{"compound": "SnInRh3S2", "space_group": "R-3m, No. 166", "method": "r2SCAN", "electric field gradient V_zz at Sn [×10²¹ V/m²]": 35.0, "η_Q(Sn)": 0.00, "electric field gradient V_zz at S [×10²¹ V/m²]": -2.83, "η_Q(S)": 0.00, "magnitude of the S quadrupole coupling constant [MHz]": 4.75, "highest S NQR frequency [MHz]": 2.38}
{"compound": "Ga3CuBa3", "space_group": "C2/m, No. 12", "method": "r2SCAN", "ΔE_f [eV atom⁻¹]": -0.34}
{"compound": "ScLiNaF5", "space_group": "C2/c, No. 15", "method": "r2SCAN", "nearest-neighbour bond length d(Li–F) [Å]": 1.84, "nearest-neighbour bond length d(Sc–F) [Å]": 2.00, "nearest-neighbour bond length d(Na–F) [Å]": 2.32}
{"compound": "CuAuSn", "space_group": "I4/mmm", "method": "r2SCAN", "C11 [GPa]": 138, "C12 [GPa]": 73.4, "C13 [GPa]": 88.5, "C33 [GPa]": 176, "C44 [GPa]": 35.7, "C66 [GPa]": 33.0}
{"compound": "TaPd9Sb2", "space_group": "P4/mmm", "method": "r2SCAN", "average Bader charge of Ta [e]": 1.65, "average Bader charge of Pd [e]": -0.30, "average Bader charge of Sb [e]": 0.50}
{"compound": "ZnFeZr", "space_group": "Imma, No. 74", "method": "r2SCAN", "electric field gradient V_zz at Zr [×10²¹ V/m²]": 2.60, "η_Q(Zr)": 0.88, "magnitude of the Zr quadrupole coupling constant [MHz]": 11.1, "highest Zr NQR frequency [MHz]": 2.98, "electric field gradient V_zz at Fe [×10²¹ V/m²]": -4.43, "η_Q(Fe)": 0.26}
{"compound": "NpAg3F8", "space_group": "I4/mmm, No. 139", "method": "r2SCAN+U", "calculated band gap in the semiconducting spin channel [eV]": 3.17}
{"compound": "K2FeP2O8", "space_group": "P-3, No. 147", "method": "r2SCAN+U", "number of 2p electrons per oxygen atom in filled states": 5.0, "barycentre of the filled part of the O 2p band referenced to the valence band edge E_v [eV]": -2.56}